DFT results

Task: estimate the WC result for Cd₃Hg₃SSe₅ in P3m1, No. 156.
Answer: E_form -0.41 eV atom⁻¹

Task: estimate the PET-OMAD-S (machine-learned potential) result for AuAg₉InSn in P4mm, No. 99 (+1% uniaxial deformation along [001]).
Answer: cell volume per atom 17.6 Å^3/atom

Q: What does MACE-MPA-0 (machine-learned potential) give for FeMnPtNi in Pmmm, No. 47 (+2% (001) biaxial strain)?
A: The strain energy Es is 5.430 meV atom⁻¹ and the average in-plane stress (tensile positive) is 3.293 GPa.

Task: estimate the PET-OMAD-S+D3(BJ) (machine-learned potential) result for Sn₃N₄ in I4̄3d, No. 220.
Answer: G_VRH 25.50 GPa, E_Hill 69.18 GPa, C11 85.50 GPa, C12 77.81 GPa, C44 67.66 GPa and Hill-averaged Poisson ratio 0.356
Measurements on Sn3N4 (γ, spinel, Fd-3m) find a shear modulus of 64 GPa (nanoindentation).

Task: estimate the DFT-r2SCAN result for TiVCN in P4/mmm (+3% uniaxial strain along [001]).
Answer: N(E) within ~0.2 eV of EF 0.538 states/eV per atom and average band velocity magnitude at EF 4.840 10⁵ m/s

Task: estimate the DFT-r2SCAN result for TiSiC₂ in Cm, No. 8 (-0.8% (001) biaxial strain).
Answer: directionally averaged hole effective mass (harmonic mean) 0.873 m_0

Task: estimate the DFT-PBEsol result for HfNbTi2O8 in Cmm2 (remark: doubtful).
Answer: N(E) within ~0.4 eV of EF 0.346 states/eV per atom and degree of spin polarisation around EF 37.64 %

Task: estimate the DFT-PBE result for Al2B3N4P in Imm2 (+3.38% shear strain between [001] and [100]).
Answer: lowest optical phonon frequency at Γ (imaginary shown as negative) 209.5 cm⁻¹

Task: estimate the MACE-MPA-0 (machine-learned potential) result for Ca3BiPAs2 in P-6m2.
Answer: C44 12.19 GPa, Hill-averaged Poisson ratio 0.363, longitudinal wave velocity of the polycrystalline aggregate 3.875 km/s, transverse sound velocity vt of the polycrystalline aggregate 1.797 km/s and θD^el 182.7 K

Q: What does DFT-r2SCAN give for α-GeTe (+1.6% (112̄0) biaxial strain)?
A: The calculated lowest direct bandgap is 0.925 eV.

Task: estimate the WC result for SmS in Fm-3m (+1% uniaxial strain along [110]).
Answer: net magnetization 2.92 μ_B/atom

Task: estimate the DFT-HSE06 result for Mg₂Zn₃S₄Se in R3m, No. 160.
Answer: calculated lowest direct bandgap 2.924 eV